A vacant oxygen site adjacent to a vacant germanium site (Va_O–Va_Ge) in rutile GeO2 [P42/mnm] (lowest formation energy configuration for each q) was studied in HSE06 hybrid DFT (remark: not checked against measurements), where its change in formation energy at a hydrostatic volume change of -1.5% (charge -2, Fermi level at the valence band top) equals 147 meV, its change in formation energy at a hydrostatic volume change of +1.5% (charge -2, Fermi level at the valence band top) equals -170 meV, its change in formation energy at -2% biaxial strain in the (001) plane (charge -2, Fermi level at the valence band top) equals 362 meV, its change in formation energy at +2% biaxial strain in the (001) plane (charge -2, Fermi level at the valence band top) equals -480 meV, its change in formation energy at -1% strain under uniaxial stress along [100] in the most favourable orientation (charge -2, Fermi level at the valence band top) equals 67 meV and its change in formation energy at +1% strain under uniaxial stress along [100] in the most favourable orientation (charge -2, Fermi level at the valence band top) equals -53 meV.
Within HSE06-D3(BJ)//r²SCAN+rVV10, the reaction Ru(EtCp)2 → Ru(EtCp)* + EtCp* (Ru(EtCp)2 = bis(ethylcyclopentadienyl)ruthenium) on amorphous WO3 with an OH density of 4.1 nm⁻², as a model of native W oxide (in-plane cell area 1.46 nm²) (remark: not checked against measurements; one patch of a glass that a learned potential made) is found to have a reaction energy (from the separated reactants to the adsorbed products) of 0.98 eV.
Within harmonic transition-state theory on RPBE//rev-vdW-DF2, SiCl4(ads) → SiCl3(ads) + Cl(ads) on Si-terminated PtSi(011) (axes b < a < c) is found to have a log10 of the backward rate constant in s⁻¹ (300 °C, per site at unit coverages) of -6.2 and a log10 of the reaction probability per collision from the gas (300 °C) of -12.7.
Al3LuNi2 [P6/mmm] (geometry optimized at the r²SCAN level) was studied in r2SCAN meta-GGA, where its product ρλ of resistivity and mean free path (constant mean free path, along a) equals 17.5 ×10⁻¹⁶ Ω m², its product ρλ of resistivity and mean free path (constant mean free path, along c) equals 13.2 ×10⁻¹⁶ Ω m² and its product ρλ of resistivity and mean free path (constant mean free path, from the conductivity's mean over directions) equals 15.8 ×10⁻¹⁶ Ω m².
gaseous SnCl2(C2H4) (name: dichloro(ethylene)tin) was studied in ωB97X-D3(BJ), where its zero-point energy equals 1.512 eV.
Within r²SCAN on HSE06 geometries, a substitutional carbon impurity at the silicon site adjacent to a substitutional carbon impurity at the nitrogen site (C_Si–C_N) in beta-N4Si3 (charge 0, spin 1/2, on the N site with 3 Si at a mean 1.73 Å, about Cs symmetry, nucleus: Si with 4 N at 1.72 to 1.77 Å, 4.03 Å from the atom with the most spin, mean of 2 alike) (remark: the isotropic part lacks core polarization) is found to have an isotropic ²⁹Si hyperfine coupling a of -4.29 MHz and an axial ²⁹Si hyperfine coupling b (A∥ = a + 2b) of -0.68 MHz.
Within r2SCAN meta-GGA, an extra H atom in amorphous Ti35Si22N43 (in one cell, at the most stable site, with nearby atoms Ti 1.89, Ti 1.89, N 2.61 Å away) (remark: a learned potential made the glass) is found to have a Bader charge of H of -0.58 e, a rough partial volume of H of 0.4 Å³ and a largest displacement of a host atom (one of Ti) of 0.27 Å.
Within optB88-vdW//rev-vdW-DF2, the loss of one H atom from adsorbed SiH2 to the Ni/Si-terminated NiSi(111) surface, leaving SiH* and H* (remark: the same calculation in rev-vdW-DF2 missed its lab check; the saddle has no imaginary mode on a rigid slab; the surface itself rearranges) is found to have an activation barrier from the adsorbed reactant of 0.41 eV.
Within RPBE ΔSCF on r²SCAN+rVV10 geometries, a C atom (bonded to 3 H and C; 5.5 Å above the adsorbate-free surface's top heavy atom; one of 3 alike) of intact adsorbed Si(OEt)4 on Ru(0001) with a quarter monolayer of atomic oxygen adsorbed at hcp hollows in a (2×2) arrangement (adsorbate coverage of 0.99 per nm²) (remark: not checked against measurements; the hole is probably overscreened in this small cell; a charge-transfer final state, so the main line may lie higher) is found to have a core-level C 1s binding-energy shift (relative to C bonded to 3 H and C in gaseous Si(OEt)4, after adding the adsorbate-free surface's work function) of 0.85 eV.
A freestanding 1.48-nm-diameter nanowire oriented along the [100] direction of Al2Cu [I4/mcm] (72 atoms/cell, cell formula Al48Cu24, 300 K, I ∥ wire axis, site-projected within atomic spheres) was studied in r2SCAN meta-GGA (remark: partly reconstructed from the ideal cut; the k-mesh may miscount a channel), where its share of the ballistic conductance (on the undercoordinated atoms) equals 53.0 %.
Within r²SCAN with spin–orbit coupling, AuLuSi [P-6m2] (geometry optimized at the r²SCAN level) is found to have a product ρλ of resistivity and mean free path (constant mean free path, along a) of 66.7 ×10⁻¹⁶ Ω m², a product ρλ of resistivity and mean free path (constant mean free path, along c) of 67.3 ×10⁻¹⁶ Ω m² and a product ρλ of resistivity and mean free path (constant mean free path, from the conductivity's mean over directions) of 66.9 ×10⁻¹⁶ Ω m².
A surface Ir atom (bonded to 9 Ir, and to Si of the adsorbate; 1.2 Å below the adsorbate-free surface's top heavy atom) beside intact adsorbed SiF2 on 0.25 ML O(fcc)/Ir(111)-(2×2) (adsorbate coverage of 0.98 per nm²) was studied in PBEsol ΔSCF on r²SCAN+rVV10 geometries (remark: its lab check passed, but had no case like this; a bond of the surface opens), where its core-level Ir 4f7/2 binding energy (from the Fermi level, calibrated to one measured line) equals 60.27 eV and its core-level Ir 4f7/2 binding-energy shift (relative to the substrate's own line) equals -0.54 eV.
Within r²SCAN+rVV10//rev-vdW-DF2, the Langmuir–Hinshelwood step MoO2Br2* + BH2* → MoO2Br* + BH2Br* on Mo(321) (remark: this method puts whole depositions too far uphill) is found to have a reaction energy (each species adsorbed separately) of 1.09 eV.
a free pair of neutral neon and xenon atoms (ΔE = E_pair − ΣE_atom, lowest electronic state identified) was studied in scalar-relativistic Hartree-Fock (remark: the same calculation in r2SCAN missed its lab check on noble gases' repulsion below 80 eV), where its interaction energy (0.5 Å apart) equals 1056.0 eV, its interaction energy (0.6 Å apart) equals 618.3 eV, its interaction energy (0.7 Å apart) equals 388.2 eV, its interaction energy (0.8 Å apart) equals 246.0 eV, its interaction energy (0.9 Å apart) equals 153.9 eV and its interaction energy (1 Å apart) equals 97.65 eV.
The reaction HfCl4 → HfCl4* (between the inhibitors) at a full inhibitor layer of (dimethylamino)trimethylsilane (bound by SiMe3(NMe2) + H* → SiC3H9* + C2H7N; 3.4 per nm²), less one molecule per cell, on non-crystalline InGaZnO4 with 6.9 surface OH groups per square nanometer (1.16 nm² supercell, gas pressure 10 Pa) was studied in transition-state theory on HSE06-D3(BJ)//r²SCAN+rVV10 (remark: not checked against measurements; from a constrained structure, not a true saddle; one patch of a glass that a learned potential made; the slab has a lower form; the top may be a constrained point on the way into the layer; with estimated vibrations), where its log10 of the net rate per site in s⁻¹, ignoring competing reactions (150 °C) equals 2.9, its log10 of the net rate per site in s⁻¹, ignoring competing reactions (250 °C) equals 2.2 and its log10 of the net rate per site in s⁻¹, ignoring competing reactions (350 °C) equals 1.8.
a shorted capacitor of monoclinic (P21/c) HfO2 (001) between Ti-ended TiN(111) electrodes (8 cation planes thick, clamped to the polar phase's lattice, twofold axis a along the polar phase's long axis, rock-salt TiN strained to fit the film, abrupt single-domain model) was studied in RPBE on r²SCAN+rVV10 geometries (remark: the same calculation in HSE06 missed its lab check), where its electron barrier (mean of both interfaces) equals 0.51 eV and its hole barrier (mean of both interfaces) equals 3.67 eV.
Within r2SCAN meta-GGA, a substitutional manganese impurity at the lanthanum site (Mn_La) in A-type La2O3 (μ_tot(q = +1) = 3 μB, μ_tot(q = 0) = 4 μB, q = +1 in a metastable atomic configuration) (remark: one charge is never the lowest (negative U); may be a broken-symmetry spin state; from an extrapolated curve; such values missed their lab check) is found to have a relaxation energy (charge +1, from the geometry of charge 0) of 1.80 eV.
Within transition-state theory on HSE06-D3(BJ)//r²SCAN+rVV10, the reaction Ru(tmm)(CO)3 → Ru(tmm)(CO)2* + CO (Ru(tmm)(CO)3 = tricarbonyl(trimethylenemethane)ruthenium) at a full inhibitor layer of acetylacetone (enol) (bound by Hacac + OH* → C5H7O2* + H2O; 2.8 per nm²), less one molecule per cell, on wurtzite CoO(0001) with 5.7 bridging OH per nm² (a model of native cobalt oxide) (1.40 nm² supercell, gas pressure 10 Pa) (remark: not checked against measurements; from a constrained structure, not a true saddle; with estimated vibrations) is found to have a log10 of the rate constant of the reaction from the adsorbed state in s⁻¹ (250 °C) of -6.1.
Within DFT-LDA, a 5-layer stack of WS2 in AbA CaC BcB CbC BaB stacking (bottom-up stacking notation, uppercase anions) (remark: not checked against measurements) is found to have a spacing between the facing atomic planes of layers 1 and 2 (from the bottom) of 2.938 Å, a spacing between the facing atomic planes of layers 2 and 3 (from the bottom) of 2.944 Å, a spacing between the facing atomic planes of layers 3 and 4 (from the bottom) of 2.950 Å and a spacing between the facing atomic planes of layers 4 and 5 (from the bottom) of 2.939 Å.
Within optB88-vdW//rev-vdW-DF2, the reaction 17 NiSi(s) + Ni(CH2CHCH2)Cp(g) → 9 Ni2Si(s) + 8 SiC(s) + 5 H2(g) (remark: this method missed its lab check, putting depositions too far uphill) is found to have an electronic reaction energy of -4.34 eV, a reaction free energy with each gas at 1 bar (200 °C) of -7.09 eV, a reaction free energy with each gas at 1 bar (300 °C) of -7.47 eV and a reaction free energy with each gas at 1 bar (400 °C) of -7.83 eV.
Within r2SCAN meta-GGA, Mo3Te3Tl [P63/m] (geometry optimized at the r²SCAN level) (remark: without dispersion, so weakly bound layers or chains may lie too far apart; its Fermi surface is small, so slight doping could change this greatly) is found to have a ballistic conductance per area (across the (0001) plane) of 0.0951 ×10¹⁵ S/m², a ballistic conductance per area (across the (10-10) plane) of 0.00608 ×10¹⁵ S/m², a ballistic conductance per area (across the (11-20) plane) of 0.00620 ×10¹⁵ S/m² and a ballistic conductance per area (across the (10-11) plane) of 0.0835 ×10¹⁵ S/m².
the aqueous cleavage of the Si-F bond of Si(SiH3)3-F (a cluster model of silicon after a halogen's etch) by water (helped by F⁻) (3 further explicit waters, etchant at 1 mol/L, associative path) was studied in r²SCAN-D4/SMD//B3LYP-D4 (remark: this method missed its lab check), where its Gibbs energy of the reactant complex relative to the separated reactants (25 °C) equals 25.5 kJ/mol, its Gibbs energy of the first transition state relative to the separated reactants (Si-O forms and 2 H transfers, 25 °C) equals 43.5 kJ/mol, its Gibbs energy of the intermediate relative to the separated reactants (adduct, 25 °C) equals 41.8 kJ/mol, its Gibbs energy of the second transition state relative to the separated reactants (Si-F breaks, 25 °C) equals 50.8 kJ/mol and its Gibbs energy of the product complex relative to the separated reactants (25 °C) equals 13.0 kJ/mol.
A Zn atom (neighbours O at 1.94, 2.01, 2.06 and 2.13 Å; H at 1.91 Å; nearest metal Zn at 2.99 Å; 1.91 Å from the defect) at interstitial H (charge -1; as H on metal; nearest metals Zn at 1.9 Å, In at 1.9 Å, In at 2.1 Å, In at 3.2 Å and In at 3.3 Å) in amorphous 2:2:1 indium-gallium-zinc oxide was studied in HSE06 on r²SCAN geometries (remark: such values missed their lab check; a learned potential made the glass; usually not the lowest form at this charge; the sign means little, as η is near 1), where its quadrupole coupling C_Q of ⁶⁷Zn equals -18.9 MHz and its field-gradient asymmetry η equals 0.94.
Tin on a lattice site adjacent to nitrogen on a lattice site (Sn_Si–N_Si) in diamond cubic Si [Fd-3m] (S = 1/2 center, net charge 0, symmetry ~C3v) was studied in PBEsol on HSE06 geometries, where its net spin on all the N atoms equals 0.10 electrons, its net spin on all the Si atoms equals 0.63 electrons and its net spin on all the Sn atoms equals 0.27 electrons.
Within B2GP-PLYP-D3(BJ)//ωB97X-D3(BJ), gaseous CuCl(SMe2) (name: chloro(dimethyl sulfide)copper) (remark: not checked against measurements; the double hybrid and the other functionals disagree; an electronic state is unsure) is found to have a vertical ionization energy of 9.89 eV.
A Zn atom (bonded to 4 O at 1.92 to 2.10 Å) in gallium zinc oxide (amorphous, 1 Ga per 2 Zn) (pristine, quenched model 2) was studied in r²SCAN with semicore states (remark: such values missed their lab check; a learned potential made the glass), where its quadrupole coupling C_Q of ⁶⁷Zn equals 18.3 MHz.
t-phase HfO2 (space group P42/nmc) with 12.5 cation% Ga and 12.5 cation% Ta (zero pressure, one Hf24Ga4Ta4O64 SQS) was studied in r2SCAN meta-GGA (remark: the same calculation in r2SCAN+rVV10 missed its lab check; the tetragonal cell is distorted, and is tetragonal only on average), where its energy relative to the polar Pca21 phase equals -4.1 meV per formula unit.
B2 IrAl [Pm-3m] was studied in DFT (PBEsol), where its lattice constant a equals 2.9892 Å. Experimentally, it has a = 2.983 Å (CsCl type).
Within HSE06 hybrid DFT, Pca21-phase Hf0.5Zr0.5O2 with calcium on 3.12% of its cation sites, 1.56% of its O sites vacant to compensate and a further 3.12% vacant without compensation (zero pressure, one Zr16Hf15CaO61 SQS) (remark: not checked against measurements) is found to have a computed band gap (counting any defect levels) of 1.84 eV.
Within HSE06 hybrid DFT, a substitutional chromium impurity at the silicon site (Cr_Si) in α-quartz O2Si [P3221] (charge -2, spin 2, about C2 symmetry, nucleus: O with 2 Si at 1.60 to 1.63 Å, 3.47 Å from the atom with the most spin, mean of 2 alike) is found to have a principal ¹⁷O hyperfine value (smallest in size) of 0.13 MHz, a principal ¹⁷O hyperfine value (middle in size) of 0.15 MHz, a principal ¹⁷O hyperfine value (largest in size) of -0.66 MHz and a core-polarization part of the isotropic ¹⁷O hyperfine coupling of 0.03 MHz.
Within B2GP-PLYP-D3(BJ)//ωB97X-D3(BJ), the gas-phase ion-pair formation e⁻ + IrH2Cl2 → IrH2Cl⁺ + Cl⁻ + e⁻ (remark: not checked against measurements) is found to have a thermochemical threshold energy at 0 K of 8.96 eV.
Within r²SCAN-D4/SMD//B3LYP-D4, the oxidation of the Ge–H bond in the Ge cluster model GeH(GeH3)2-H by HOCl in aqueous solution (3 additional explicit water molecules, 1 M etchant, single-step oxidation) (remark: this method missed its lab check; B3LYP-D4 and ωB97M-V disagree, so the saddle may be misplaced; ωB97M-V's barriers for Ge and SiGe are far above those from measured etch rates) is found to have a Gibbs energy barrier at 25 °C (largest rise from the reactants or any minimum reached first) of 66.2 kJ/mol and a log10 of the Eyring rate per bond in s⁻¹ (25 °C, 1 mol/L of etchant) of 1.2.